Si-doped Σ13 (510)[001] symmetric tilt grain boundary in bcc Mo (Γ = 1/0.76 atoms/nm²) was studied in RPBE (remark: the same calculation in r2SCAN missed its lab check), where its ΔE_seg for the most stable segregation site, bulk Mo substitutional reference (negative = attractive) equals -0.98 eV.